P substituting for Ti at the coincidence interface of C54 TiSi2(001) with Ru(0001), area per solute atom 0.79 nm², surface unit cell ratio 1:3, rotation angle 29.9°, Ru strain 2% and 1.4%, axis convention a < b < c | DFT (r2SCAN) (remark: not checked against measurements; an idealized interface, with no sites tried inside the Ru; the conductor would break within itself first) | surface segregation energy of a substitutional solute from bulk TiSi2 onto the TiSi2 fracture surface (< 0 when bound): -3.85 eV